Computed values

When Cu3Sn (I4/mmm, #139) (constrained to the Cu3Ge lattice) is calculated with LDA, the average DOS within approximately ±0.2 eV of the Fermi level is 0.195 states/eV per atom and the average electron speed at the Fermi level is 11.00 10⁵ m/s. We ran r²SCAN on AgAlCaLa (P4mm, #99) (constrained to the CaMgLaAg lattice) (remark: doubtful) and found that its average DOS within approximately ±0.2 eV of the Fermi level is 0.656 states/eV per atom and its average electron speed at the Fermi level is 2.762 10⁵ m/s. We ran r²SCAN on BaCrF6 (R-3m, #166) (pressurized to 8 GPa) (remark: doubtful: the run may have ended in a false, metastable or unconverged electronic or spin state) and found that its average DOS within approximately ±0.2 eV of the Fermi level is 0.613 states/eV per atom. We ran GGA-PBEsol on BeBi4CdPb2 (I-4, #82) and found that its average DOS within approximately ±0.2 eV of the Fermi level is 0.248 states/eV per atom, its modulus of rigidity (Hill average) is 11.66 GPa, its E_Hill is 31.71 GPa, its C11 is 46.32 GPa, its C12 is 32.63 GPa and its C13 is 32.71 GPa. We ran LDA on Ag2La2O5 (C2/m, #12) and found that its average DOS within approximately ±0.2 eV of the Fermi level is 0.282 states/eV per atom. We ran BLYP on Ni3Sn4 (C2/m, #12) and found that its average DOS within approximately ±0.2 eV of the Fermi level is 0.426 states/eV per atom. When NbSiTa2 (Ama2, #40) (ε_biax = -1% in the (010) plane) is calculated with HSE03+SOC, the average DOS within approximately ±0.2 eV of the Fermi level is 0.901 states/eV per atom, the strain energy is 3.189 meV per atom and the average in-plane normal stress (+ tensile, − compressive) is -3.068 GPa. When AuTa4 (Fmmm, #69) (ε_biax = -3% in the (010) plane) is calculated with r²SCAN+SOC, the average DOS within approximately ±0.2 eV of the Fermi level is 0.868 states/eV per atom. We ran LDA on MgPd2SrZn (I-4m2, #119) and found that its average DOS within approximately ±0.2 eV of the Fermi level is 0.362 states/eV per atom. When AgAl2Co4Cu (Cmmm, #65) is calculated with HSE, the average DOS within approximately ±0.2 eV of the Fermi level is 0.195 states/eV per atom, the spin polarization near EF is 37.21 % and the maximum spin magnetic moment on a single atom is 1.973 Bohr magnetons. We ran rMS-RPBEl on WZnAl2 (I-4m2) and found that its average DOS within approximately ±0.2 eV of the Fermi level is 0.137 states/eV per atom. We ran TM on Zr2NbC2 (C2/c) and found that its average DOS within approximately ±0.2 eV of the Fermi level is 0.431 states/eV per atom. When L12 AgPd3 is calculated with LDA+SOC, the average DOS within approximately ±0.2 eV of the Fermi level is 1.079 states/eV per atom. We ran HSE on NbRh (P4/mmm, #123) and found that its average DOS within approximately ±0.2 eV of the Fermi level is 0.686 states/eV per atom and its average electron speed at the Fermi level is 7.195 10⁵ m/s. We ran AM05 on HfPd (P4/nmm, #129) and found that its average DOS within approximately ±0.2 eV of the Fermi level is 0.864 states/eV per atom. We ran AM05 on CaLaPdZn2 (Imm2) and found that its average DOS within approximately ±0.2 eV of the Fermi level is 0.688 states/eV per atom. We ran r²SCAN+D3(BJ)+SOC on Hf2S5TeW (P3m1, #156) and found that its average DOS within approximately ±0.2 eV of the Fermi level is 0.397 states/eV per atom. When Ti2ZrMoN4 (P-6m2) is calculated with optB88-vdW, the average DOS within approximately ±0.2 eV of the Fermi level is 0.802 states/eV per atom. We ran HSEsol on GaMgPd2 (Cmcm, #63) and found that its average DOS within approximately ±0.2 eV of the Fermi level is 0.316 states/eV per atom. We ran r²SCAN on F3RbTa (Pm-3m, #221) (ε_biax = -1.5% in the (001) plane) and found that its average DOS within approximately ±0.2 eV of the Fermi level is 1.061 states/eV per atom and its average in-plane normal stress (+ tensile, − compressive) is -1.904 GPa. When WZr4 (I4/m, #87) (constrained to the Ti4W lattice) is calculated with r²SCAN+rVV10, the average DOS within approximately ±0.2 eV of the Fermi level is 1.014 states/eV per atom. We ran LDA (VWN) on NTaTi3 (Pm-3m, #221) (constrained to the Hf3TaN lattice) and found that its average DOS within approximately ±0.2 eV of the Fermi level is 0.740 states/eV per atom. We ran r²SCAN on CuMo5 (P4/mmm, #123) and found that its average DOS within approximately ±0.2 eV of the Fermi level is 0.816 states/eV per atom, its Drude plasma energy ħω_p averaged over directions is 4.982 eV, its intraband plasma energy for polarisation parallel to the basal plane is 4.728 eV, its Drude plasma energy ħω_p along the c axis is 5.454 eV, its bulk resistivity × MFP, directional mean is 8.998 10⁻¹⁶ Ω m² and its (ρλ)_ab is 10.19 10⁻¹⁶ Ω m². When Ca2Zn3 (Immm, #71) is calculated with r²SCAN+D4, the average DOS within approximately ±0.2 eV of the Fermi level is 0.538 states/eV per atom. We ran LAK on La4N3 (Pm-3m, #221) (constrained to the Y4N3 lattice) and found that its average DOS within approximately ±0.2 eV of the Fermi level is 0.302 states/eV per atom. We ran r²SCAN on Ga2RhRu (Fm-3m, #225) and found that its average DOS within approximately ±0.2 eV of the Fermi level is 0.257 states/eV per atom, its Drude plasma energy ħω_p averaged over directions is 6.256 eV and its bulk resistivity × MFP, directional mean is 11.31 10⁻¹⁶ Ω m². We ran MVS on Co2NbSi3 (P-4m2, #115) and found that its average DOS within approximately ±0.2 eV of the Fermi level is 0.439 states/eV per atom. We ran LDA (VWN) on hcp aluminum (uniaxial [0001] strain of -1.6%) and found that its average DOS within approximately ±0.2 eV of the Fermi level is 0.406 states/eV per atom and its average electron speed at the Fermi level is 15.06 10⁵ m/s. We ran MS-B86bl on CuF2O2Sr2 (I4/mmm, #139) and found that its average DOS within approximately ±0.2 eV of the Fermi level is 0.099 states/eV per atom. When BiCu3Mg2 (R-3m, #166) is calculated with HISS, the average DOS within approximately ±0.2 eV of the Fermi level is 0.275 states/eV per atom. We ran AM05 on Ge4Pb (R3m, #160) (constrained to the SnGe4 lattice) and found that its average DOS within approximately ±0.2 eV of the Fermi level is 0.090 states/eV per atom. We ran r²SCAN on BaPtS (P63/mmc, #194) and found that its average DOS within approximately ±0.2 eV of the Fermi level is 0.105 states/eV per atom.